Calculated properties

[ωB97M-V//r²SCAN+rVV10] HfF4(100), reaction Hf(CH3COO)* + 3 F* → Hf vacancy + HfF3(CH3COO)(g) at a top Hf atom (originally bonded to 6 F), 1.52 nm² cell (remark: not checked against measurements): desorption energy (E_des) of the etch product = 4.58 eV